First-principles data

compound, symmetry, functional, result
CuSc2Ge2, C2/m, r²SCAN, Cu–Ge nearest-neighbor distance 2.37 Å; Sc–Ge nearest-neighbor distance 2.77 Å
YZrSe3, C2, r²SCAN+rVV10, Zr–Se nearest-neighbor distance 2.70 Å; Y–Se nearest-neighbor distance 2.79 Å
Pa(HPO3)2, P-3m1, r²SCAN+rVV10, H–P nearest-neighbor distance 1.40 Å; P–O nearest-neighbor distance 1.53 Å; Pa–O nearest-neighbor distance 2.26 Å
Ni7Cr3, C2/m, r²SCAN, Cr–Ni nearest-neighbor distance 2.48 Å; Ni–Ni nearest-neighbor distance 2.49 Å
BiGdTe3, R3m, r²SCAN+rVV10, Gd–Te nearest-neighbor distance 3.02 Å; Bi–Te nearest-neighbor distance 3.04 Å
Pa4Na3RbO12, Im-3, r²SCAN, Pa–O nearest-neighbor distance 2.19 Å; Na–O nearest-neighbor distance 2.43 Å; Rb–O nearest-neighbor distance 3.01 Å
Cu2PuP2, P-3m1, r²SCAN, Cu–P nearest-neighbor distance 2.35 Å; Pu–P nearest-neighbor distance 2.81 Å
Ba2CrH7, C2/c, r²SCAN, Cr–H nearest-neighbor distance 1.72 Å; Ba–H nearest-neighbor distance 2.64 Å
Rh2CaSiP, I4mm, r²SCAN, Rh–P nearest-neighbor distance 2.38 Å; Rh–Si nearest-neighbor distance 2.38 Å; Ca–P nearest-neighbor distance 3.08 Å
CoNbTi, Cmcm, r²SCAN, Ti–Co nearest-neighbor distance 2.63 Å; Nb–Co nearest-neighbor distance 2.65 Å
Ca2PdPt, Fm-3m, r²SCAN, Ca–Pd nearest-neighbor distance 3.01 Å; Ca–Pt nearest-neighbor distance 3.01 Å
Ag2PbRhF8, P2/m, r²SCAN, Rh–F nearest-neighbor distance 1.94 Å; Ag–F nearest-neighbor distance 2.31 Å; Pb–F nearest-neighbor distance 2.47 Å
Au3Mg5Ba, Cmcm, r²SCAN, Mg–Au nearest-neighbor distance 2.69 Å; Ba–Au nearest-neighbor distance 3.59 Å
MoY3Na4O8, R-3m, r²SCAN+U, Mo–O nearest-neighbor distance 2.21 Å; Y–O nearest-neighbor distance 2.26 Å; Na–O nearest-neighbor distance 2.47 Å
Zr2MgScO, P4/mmm, r²SCAN, Sc–O nearest-neighbor distance 2.19 Å; Zr–O nearest-neighbor distance 2.27 Å; Mg–Zr nearest-neighbor distance 3.15 Å
TiNi5Al2, I4/mmm, r²SCAN, Ni–Al nearest-neighbor distance 2.46 Å; Ni–Ni nearest-neighbor distance 2.53 Å; Ti–Ni nearest-neighbor distance 2.53 Å